Simulation summary

Calculations on C$_{3}$H$_{20}$Cl$_{2}$N$_{2}$O$_{5}$Pt (space group P$\bar{1}$, #2) with r²SCAN+rVV10 yield a mean atoms-in-molecules (AIM) charge on N of -1.07 e, a mean atoms-in-molecules (AIM) charge on H of 0.34 e, a mean atoms-in-molecules (AIM) charge on Pt of 1.37 e, a mean atoms-in-molecules (AIM) charge on C of 0.29 e, a mean atoms-in-molecules (AIM) charge on O of -1.19 e and a mean atoms-in-molecules (AIM) charge on Cl of -0.47 e. With r²SCAN, we obtain for Ir$_{2}$Zn (space group Cm, #8) a mean atoms-in-molecules (AIM) charge on Ir of -0.30 e and a mean atoms-in-molecules (AIM) charge on Zn of 0.59 e. With r²SCAN+U, we obtain for CrTiTaO$_{6}$ (space group P4$_{2}$nm, #102) a mean atoms-in-molecules (AIM) charge on Cr of 1.93 e, a mean atoms-in-molecules (AIM) charge on Ti of 2.43 e, a mean atoms-in-molecules (AIM) charge on Ta of 3.05 e and a mean atoms-in-molecules (AIM) charge on O of -1.24 e. Calculations on C14H12N2O3 (space group P-1) with r²SCAN+rVV10 yield a mean atoms-in-molecules (AIM) charge on C of 0.34 e, a mean atoms-in-molecules (AIM) charge on H of 0.12 e, a mean atoms-in-molecules (AIM) charge on O of -1.20 e and a mean atoms-in-molecules (AIM) charge on N of -1.32 e. Calculations on AuAsTeO$_{6}$ (space group P$\bar{3}$1c, #163) with r²SCAN yield a mean atoms-in-molecules (AIM) charge on Au of 0.74 e, a mean atoms-in-molecules (AIM) charge on As of 2.80 e, a mean atoms-in-molecules (AIM) charge on Te of 3.34 e and a mean atoms-in-molecules (AIM) charge on O of -1.15 e. Calculations on InSn$_{2}$Se$_{3}$ (space group I4/mmm, #139) with r²SCAN+rVV10 yield a mean atoms-in-molecules (AIM) charge on In of 0.87 e, a mean atoms-in-molecules (AIM) charge on Sn of 0.92 e and a mean atoms-in-molecules (AIM) charge on Se of -0.90 e. With r²SCAN, we obtain for Ru$_{3}$AlGe$_{2}$ (space group Cmmm, #65) a mean atoms-in-molecules (AIM) charge on Ru of -0.92 e, a mean atoms-in-molecules (AIM) charge on Al of 2.08 e and a mean atoms-in-molecules (AIM) charge on Ge of 0.35 e. With r²SCAN, we obtain for Sc3CoSn2 (space group Pnma) a mean atoms-in-molecules (AIM) charge on Sc of 1.43 e, a mean atoms-in-molecules (AIM) charge on Co of -1.07 e and a mean atoms-in-molecules (AIM) charge on Sn of -1.61 e. With r²SCAN, we obtain for Y$_{5}$CN$_{4}$ (space group R$\bar{3}$m, #166) a mean atoms-in-molecules (AIM) charge on Y of 1.94 e, a mean atoms-in-molecules (AIM) charge on C of -1.88 e and a mean atoms-in-molecules (AIM) charge on N of -1.96 e. With r²SCAN, we obtain for Sc$_{2}$Ru$_{6}$BC (space group Fm$\bar{3}$m, #225) a mean atoms-in-molecules (AIM) charge on Sc of 1.63 e, a mean atoms-in-molecules (AIM) charge on Ru of -0.31 e, a mean atoms-in-molecules (AIM) charge on B of -0.42 e and a mean atoms-in-molecules (AIM) charge on C of -0.99 e. Calculations on NaBa$_{3}$O$_{2}$ (space group Cmcm, #63) with r²SCAN+rVV10 yield a mean atoms-in-molecules (AIM) charge on Na of -0.81 e, a mean atoms-in-molecules (AIM) charge on Ba of 1.23 e and a mean atoms-in-molecules (AIM) charge on O of -1.44 e. With r²SCAN, we obtain for La5Ru2Pt2 (space group Cmce) a mean atoms-in-molecules (AIM) charge on La of 1.27 e, a mean atoms-in-molecules (AIM) charge on Ru of -1.54 e and a mean atoms-in-molecules (AIM) charge on Pt of -1.62 e. With r²SCAN, we obtain for ScPtZn$_{2}$ (space group Pmmn, #59) a mean atoms-in-molecules (AIM) charge on Sc of 1.59 e, a mean atoms-in-molecules (AIM) charge on Pt of -1.56 e and a mean atoms-in-molecules (AIM) charge on Zn of -0.01 e. Calculations on Mg$_{5}$In$_{2}$ (space group Cmcm, #63) with r²SCAN yield a mean atoms-in-molecules (AIM) charge on Mg of 1.06 e and a mean atoms-in-molecules (AIM) charge on In of -2.66 e. With r²SCAN+U+rVV10, we obtain for TlBaFe$_{2}$Br$_{8}$ (space group P1, #1) a mean atoms-in-molecules (AIM) charge on Tl of 0.72 e, a mean atoms-in-molecules (AIM) charge on Ba of 1.58 e, a mean atoms-in-molecules (AIM) charge on Fe of 1.31 e and a mean atoms-in-molecules (AIM) charge on Br of -0.61 e. With r²SCAN+rVV10, we obtain for Rb3K3SrI8 (space group R-3m) a mean atoms-in-molecules (AIM) charge on Rb of 0.82 e, a mean atoms-in-molecules (AIM) charge on K of 0.83 e, a mean atoms-in-molecules (AIM) charge on Sr of 1.55 e and a mean atoms-in-molecules (AIM) charge on I of -0.81 e.